{"formula": "intermetallic BaCoGa6", "sg": "P4/mmm", "xc": "optB88-vdW", "density of states N(E) averaged over approximately E_F ± 0.2 eV [states/eV per atom]": 0.453}
{"formula": "intermetallic TiMn2Al", "sg": "P4/mmm", "xc": "TM", "remark": "doubtful", "density of states N(E) averaged over approximately E_F ± 0.2 eV [states/eV per atom]": 0.497, "average band velocity magnitude at E_F [10⁵ m/s]": 2.472, "spin polarisation in the vicinity of the Fermi level [%]": -67.01, "largest local magnetic moment (spin contribution) [Bohr magnetons]": 1.789}
{"formula": "In2ZnN (indium zinc nitride)", "sg": "Cmcm", "case": "-1.5% uniaxial strain along [100]", "xc": "N12", "density of states N(E) averaged over approximately E_F ± 0.2 eV [states/eV per atom]": 0.219}
{"formula": "Sc2Mn3Ga", "sg": "R-3m", "case": "at 5 GPa", "xc": "HSE06 hybrid DFT", "density of states N(E) averaged over approximately E_F ± 0.2 eV [states/eV per atom]": 0.466}
{"formula": "intermetallic Ag3Cu5", "sg": "Cm", "case": "on the lattice of Ag3Al5", "xc": "HISS", "density of states N(E) averaged over approximately E_F ± 0.2 eV [states/eV per atom]": 0.234}
{"formula": "In3BP3As", "sg": "P3m1", "xc": "LDA+SOC", "density of states N(E) averaged over approximately E_F ± 0.2 eV [states/eV per atom]": 0.056}
{"formula": "A15 AuV3", "sg": "Pm-3n", "case": "+1% uniaxial strain along [001]", "xc": "AM05", "density of states N(E) averaged over approximately E_F ± 0.2 eV [states/eV per atom]": 1.805}
{"formula": "NiLi6", "sg": "R-3m", "xc": "GGA-PBEsol", "density of states N(E) averaged over approximately E_F ± 0.2 eV [states/eV per atom]": 0.436}